* MoP [P-6m2], freestanding 0.92-nm-diameter nanowire oriented along the [10-10] direction, Mo13P13 per period, 26 atoms in total: RPBE on rescaled r2SCAN geometries (remark: functionals differ widely on its moments) density of states at the Fermi level 0.674 states/(eV atom)
* formation of SiF3(OH) and SiH4 from HF and SiF2(OH)(SiH3) in aqueous solution, in pure water, 1 M undissociated molecules, continuum solvation only: DLPNO-CCSD(T)/CBS//B3LYP-D4 plus ωB97M-V/SMD solvation (remark: checked against only a few measurements; the continuum hydrates HF too weakly) ΔrG(25 °C) -144.6 kJ mol⁻¹
* InGaZnO4 in a low-density amorphous state at 5.24 g/cm³, In atom (neighbours O at 2.06, 2.13, 2.13, 2.17 and 2.21 Å; nearest metal Zn at 2.91 Å; 6.48 Å from the defect) at an O vacancy holding one H (charge 0; as H on metal; the missing O was bonded to 1 In, 1 Ga and 1 Zn; nearest metals Zn at 1.9 Å, In at 2.3 Å, Ga at 3.2 Å, In at 3.7 Å and In at 3.8 Å): HSE06 on r2SCAN geometries (remark: not checked against measurements; a learned potential made the glass; it may ionize in a larger cell; this method's Ga and In couplings were 30 to 70% too small in two measured radicals; the isotropic part lacks core polarization; this form is never the stable one in HSE06) Fermi contact term for ¹¹⁵In 510 MHz, principal ¹¹⁵In hyperfine coupling constant of least magnitude 509 MHz, middle eigenvalue of the In-115 hyperfine matrix (ordered by magnitude) 509 MHz, ¹¹⁵In HFCC (largest-magnitude principal component) 512 MHz
* oxidative addition Ni(CO)3(g) + SiH2Cl2(g) → NiH(SiHCl2)(CO)3(g): collision-limit rate theory on ωB97M-V//ωB97X-D3(BJ) (remark: this method missed its lab check on rates; no saddle was found, and the real rate may be far lower; may be far slower at low pressure; the bond is only partly broken in the product) decadic logarithm of an upper limit on the reaction rate constant in cm³ per molecule per second at 100 °C in the high-pressure limit -10.9, decadic logarithm of an upper limit on the reaction rate constant in cm³ per molecule per second at 200 °C in the high-pressure limit -11.5, decadic logarithm of an upper limit on the reaction rate constant in cm³ per molecule per second at 300 °C in the high-pressure limit -11.9, decadic logarithm of an upper limit on the reaction rate constant in cm³ per molecule per second at 400 °C in the high-pressure limit -12.2
* substitutional Ru on one Si site 4.5 Å below the Si-terminated CoSi2(111) surface: RPBE on rescaled rev-vdW-DF2 geometries (remark: the same calculation in rev-vdW-DF2 missed its lab check on pure metals; the thin clean slab is slightly more stable with its upper planes slid) substitution energy of Ru for Si relative to bulk Ru and bulk Si 0.30 eV, segregation energy ΔE_seg referenced to a like site 6.1 Å beneath the surface (negative values favour this site) -0.02 eV
* Gd-doped monoclinic ZrO2 (P21/c) with Gd on 6.25% of cation sites and charge-compensating vacancies on 1.56% of O sites, Zr30Gd2O63 SQS supercell, one configuration, matched to the polar phase's (001) plane at +3% biaxial strain, own lowest-energy orientation: r2SCAN+rVV10 effective number of nearest neighbors of Gd 6.8, mean bond length of gadolinium atoms 2.307 Å, effective number of nearest neighbors of Zr 6.5, mean bond length of zirconium atoms 2.143 Å, effective number of nearest neighbors of O 3.4, mean bond length of oxygen atoms 2.152 Å
* Cu–La pair (neutral atoms, isolated), lowest-energy state found, with respect to the isolated atoms: scalar-relativistic Hartree-Fock (remark: not checked against measurements) two-body interaction energy at 1.3 Å separation 41.94 eV, two-body interaction energy at 1.4 Å separation 27.69 eV, two-body interaction energy at 1.5 Å separation 18.46 eV, two-body interaction energy at 1.6 Å separation 12.47 eV, two-body interaction energy at 1.8 Å separation 6.037 eV, two-body interaction energy at 2 Å separation 3.196 eV
* Mo/o-Hf0.5Zr0.5O2/Mo stack in short circuit ((001)-oriented Pca2_1 film, (110)-oriented metal), 8 cation planes thick, ordered alloy, bcc Mo strained to fit the film, abrupt single-domain model, polarization counted from cubic fluorite, with 1 O added for each outermost cation at its top interface, polarized away from the top interface: r2SCAN+rVV10 (remark: not checked against measurements) change in electron barrier height at the top interface relative to the stoichiometric interface 0.32 eV
* hydroxylated m-HfO2(-111) with 2.3 terminal and 2.3 bridging OH groups per nm², band of the bend of OH bonded to two Hf (the lower in wavenumber of 2 such; one mode per cell) at the reacting site after the step OH* + aniline → NHPh* + H2O, in-plane cell area of 1.3 nm²: rev-vdW-DF2 (remark: not checked against measurements; the product may have lower forms) infrared intensity per cell for polarization perpendicular to the surface 18 km/mol
* Σ33 (441)[1-10] symmetric tilt grain boundary in fcc Cu: r2SCAN + Landauer transport (remark: this method missed its lab check; a lower structure may exist; may depend on the cell's size) ASR (area-specific resistance) 0.216 fΩ m², mean electron reflection probability 20.1 %, areal Landauer conductance 0.9302 ×10¹⁵ S/m²
* Rh2Si [Pnma], (102) surface, outer planes as cut: Rh/Rh/Rh/Rh at depths of 0.0/0.4/0.6/0.7 Å, axes: 5.5 × 3.9 × 7.4 Å: RPBE//rev-vdW-DF2 (remark: not checked against measurements) work function φ 4.41 eV
* aqueous-phase ligand substitution ([Sb(OH)4]⁻ + Cl⁻ + H⁺ ⇄ [SbCl(OH)3]⁻ + H2O): ωB97M-V/C-PCM//B3LYP-D4 with no outer waters and a literature proton hydration energy (remark: not checked against measurements, and ωB97M-V/SMD's mean absolute error on binding constants is 8.1 log units) base-10 logarithm of the equilibrium constant at 25 °C 15.3
* rutile-structured TiO2 with Ti-site co-substitution of 1 Y and 1 Sb per 8-f.u. supercell, most stable configuration found, cell and ions fully relaxed, C2/m symmetry: r2SCAN+rVV10 (remark: not checked against measurements) avg. bond distance for Ti 1.933 Å, smallest nearest-neighbor distance around Ti 1.831 Å, effective number of neighbours coordinating titanium 5.3, maximum displacement of titanium atoms from their ideal sites 0.25 Å, avg. bond distance for Sb 1.997 Å, smallest nearest-neighbor distance around Sb 1.976 Å
* unmodified WO3(001) in the monoclinic phase, ordered monolayer of the thiol C12H23F3S (R-SH → RS* + H*, R = 12,12,12-trifluorododecyl, H* on a surface anion): r2SCAN+rVV10 on rev-vdW-DF2 geometries (remark: this kind of calculation missed its lab check; at one density or more, protons moved, so the layer isn't quite the equation's product) packing density with the lower energy per molecule (1.84 vs. 3.69) 1.84 molecules/nm²
* the aqueous cleavage of the Ga-Sb bond of Ga(OH)2(H2O)-SbH2 (a cluster model of GaSb) by water, 3 further explicit waters, in pure water, hydrolysis: ωB97M-V/C-PCM//B3LYP-D4 (remark: this method missed its lab check; the change with temperature is unreliable; the metal has fewer neighbors than in many solids, so may react far more easily than its film; the metal may hold too few waters; ωB97M-V's barriers on metals are below measured ones) log10 of the Eyring rate constant per bond (s⁻¹) in pure water at 80 °C -4.8, log10 of the Eyring rate constant per bond (s⁻¹) in pure water at 160 °C -2.6
* PtAl [P213], off-stoichiometric, +0.2 at.% Pt: RPBE + dilute-defect thermodynamics (remark: the same calculation in r2SCAN missed its lab check on diffusion in compounds; a lower path may exist) effective diffusion activation energy at 300 °C, divacancy mechanism, including formation and migration terms 3.65 eV
* pseudomorphic Al on single-layer MoS2: r2SCAN+rVV10 (remark: this method missed its lab check on wetting) ΔE per atom for adding monolayer 1 from unstrained bulk metal (< 0 for wetting) 1.06 eV, energy per atom to add ML 2, referenced to strain-free bulk metal 0.28 eV, energy per atom to add ML 3, referenced to strain-free bulk metal 0.15 eV, change in surface energy on adding the first monolayer, relative to the bulk metal 1.95 J/m^2, adsorption energy per atom of the first monolayer, free-atom reference (positive = exothermic) 2.68 eV
* layered hexagonal Al0.67Sc0.33N alloyed with Y (16.7% of the cation sublattice), flat layers imposed, zero stress, one Al24Sc16Y8N48 special quasirandom structure (SQS): r2SCAN+rVV10 volume per cation 24.28 Å³, ratio of lattice constants c/a 1.267
* c-Si, Cu(Si), total magnetic moment 1 μB for q = 0 and 0 μB for q = -1: HSE06 (remark: the spin is unsure; a lower electronic state was found; such values missed their lab check) Franck–Condon energy EFC in final charge state 0, from the ground-state geometry of initial charge state -1 0.13 eV, dimensionless Huang–Rhys coupling constant S for the defect relaxing in charge state 0 from its charge -1 geometry 9.6, ħω_eff, charge state q = 0, along the 0/-1 configuration coordinate 14 meV, Franck–Condon energy EFC in final charge state -1, from the ground-state geometry of initial charge state 0 0.24 eV, dimensionless Huang–Rhys coupling constant S for the defect relaxing in charge state -1 from its charge 0 geometry 14, ħω_eff, charge state q = -1, along the 0/-1 configuration coordinate 18 meV
* β-Si3N4(0001) with 6.0 Si-H and 6.0 NH per nm², reaction N-H* + SiMe3(NMe2) → N-SiMe3* + HNMe2 (SiMe3(NMe2) = (dimethylamino)trimethylsilane), 1.50 nm² cell: r2SCAN+rVV10 Si–N bond length of the newly formed bond in the product 1.79 Å
* methyl-terminated amorphous SiO2 with residual OH (2.8 Si-CH3 and 1.4 OH per nm²), a model of SiOCH, thiophene adsorbed, A = 1.45 nm² per cell: r2SCAN+rVV10 (remark: one patch of a glass that a learned potential made; the slab may have a lower form) shortest carbon–hydrogen distance, from the molecule to the surface 2.64 Å, Bader charge of the adsorbate 0.03 e
* calcium-doped HfO2 in the polar Pca2_1 phase, Ca on 3.12% of cation sites with compensating V_O on 1.56% of O sites, film orientation (111), biaxial strain +1%, one Hf31CaO63 SQS, switching path: uniform, polar ↔ spacer layer swap: PBEsol (remark: the same calculation in r2SCAN+rVV10 missed its lab check; another path to the same state is lower; real films switch at far lower fields) intrinsic coercive field for forward switching, from the steepest slope of the energy path 14.8 MV/cm, theoretical intrinsic coercivity from the steepest slope of the polarization-reversal path, backward 13.7 MV/cm
* AlH2(acac) adsorbed on Rh(111), acac: acetylacetonate: rev-vdW-DF2 (remark: some starts fell apart, so it may be short-lived) d(Al_ads–Rh_surf), shortest 2.37 Å, d(O_ads–Rh_surf), shortest 2.08 Å, d(C_ads–Rh_surf), shortest 2.17 Å, d(H_ads–Rh_surf), shortest 1.65 Å, maximum C-C bond length within the adsorbate 1.52 Å, longest C-O bond length in the adsorbate 1.42 Å
* CH2CH(a) → CH2(a) + CH(a) at the Si-terminated MoSi2(112) surface, tetragonal polymorph: optB88-vdW//rev-vdW-DF2 (remark: not checked against measurements; the surface itself rearranges) surface reaction energy ΔE, each adsorbate in its own cell -0.30 eV
* a-In–Ga–Zn–O with cation ratio In:Ga:Zn = 4:2:3, O atom (bonded to 3 In and 1 Zn at 1.95 to 2.25 Å), melt-quench model no. 2, without defects: LAK on r2SCAN geometries (remark: such values missed their lab check; a learned potential made the glass) ¹⁷O quadrupole coupling constant (C_Q) 2.56 MHz
* Cu2O [Pn-3m], Pd(Cu): r2SCAN with HSE06 band edges zero-phonon line (ZPL) for electron capture at q = +1 1.31 eV, Franck–Condon shift for electron capture at charge +1 0.04 eV, luminescence band width at room temperature for capture of an electron by the defect with charge +1 0.10 eV
* gas-phase reaction In(MeCp)3 → In(MeCp)2 + MeCp: ωB97M-V//PBE0-D3(BJ) (remark: not checked against measurements; a species has a lower, rearranged form) bond dissociation enthalpy (BDE) at 298 K 207.0 kJ mol⁻¹, ΔrG (298 K, 1 bar) 142 kJ mol⁻¹, ΔrG (500 K, 1 bar) 95 kJ mol⁻¹, ΔrG (700 K, 1 bar) 49 kJ mol⁻¹
* bare Pt(111) surface, reaction Mo(MeCp)(CO)2(NO) → Mo(MeCp)(CO)(NO)* + CO* (Mo(MeCp)(CO)2(NO) = dicarbonyl(methylcyclopentadienyl)(nitrosyl)molybdenum), A = 1.07 nm² per cell: optB88-vdW//r2SCAN+rVV10 (remark: not checked against measurements; its electronic state is in doubt) energy of the adsorbed products relative to the separated reactants, with surface annealing -3.72 eV
* GaAs [F-43m], Cr on Ga's site at the As core of the 90° Shockley partial, Burgers vector 1/6⟨112⟩, line along ⟨110⟩, glide plane (111), core structure: glide set, with the double-period reconstruction, one defect per 16.0 Å of line: r2SCAN (remark: not checked against measurements) ε(+1/0) − E_VBM in the bulk 0.17 eV, ε(0/-1) − E_VBM in the bulk 0.65 eV
* Zr/o-ZrO2/Zr stack in short circuit ((001)-oriented Pca2_1 film, (0001)-oriented metal), film thickness: 8 cation planes, electrodes: hcp Zr strained to the film, interfaces: abrupt, single domain, P reference: cubic fluorite: PBEsol with a finer k-mesh on r2SCAN+rVV10 geometries (remark: the same calculation in r2SCAN+rVV10 missed its lab check; the electrode is strained by up to 6.2%; an electrode reconstructed; includes any change in the interface's bonding) ΔφBn on switching P from pointing toward the electrode to pointing away from it -0.20 eV
* Ru(0001) with 1.0×10¹⁴ cm⁻² F adsorbed on the terrace, etch step *RuF3 + *F → RuF4(g) (the Ru is an adatom, and takes F from the terrace), surface area of 1.01 nm² per cell: rev-vdW-DF2//r2SCAN+rVV10 (remark: not checked against measurements; a structure isn't fully relaxed; the open-shell product is less sure) ΔE_des of the gaseous product 3.93 eV, product desorption energy from the most stable adsorption geometry found 3.95 eV
* CaHgSn [P63mc], r2SCAN-relaxed structure: r2SCAN + spin-orbit coupling + Boltzmann transport with a constant mean free path (remark: the same calculation in r2SCAN missed its lab check; so anisotropic that a polycrystal's value can lie far from the mean) 1/(e·abs(mean RH)) at 295 K 0.0761 ×10²² cm⁻³, μH/λ at 295 K (mean free path λ in nm) 7.16 cm²/(V s)